Simulation summary

Crystal	Case	Method	Remark	Result
clean TiN(100)	surface Ti atom (bonded to 5 N, and to F of the adsorbate; 0.1 Å below the adsorbate-free surface's top heavy atom; one of 4 alike) beside intact adsorbed TaF5, surface concentration Γ = 0.86 nm⁻²	RPBE ΔSCF on r²SCAN+rVV10 geometries	its lab check passed, but had no case like this; its calibration, in a metal, may not carry over	Ti 2p3/2 core-level binding energy (CLBE, Fermi-level reference, aligned to one measured peak) 454.85 eV
bare, unpassivated (101) surface of the anatase polymorph of TiO$_2$	surface Ti atom (bonded to 5 O, and to F of the adsorbate; 0.8 Å below the adsorbate-free surface's top heavy atom) beside intact adsorbed hexafluoroacetylacetone (enol), surface concentration Γ = 0.86 nm⁻²	HSE06 ΔSCF on r²SCAN+rVV10 geometries	its lab check passed, but had no case like this; its calibration, in a metal, may not carry over; at best metastable, as a reacted form is lower; less sure, as electrons probably drifted into a level that the hole pulls down; less sure for a transition metal in a compound	Ti 2p3/2 BE (vs. E$_{vac}$ of the adsorbate-free surface, one-point calibration to experiment) 463.47 eV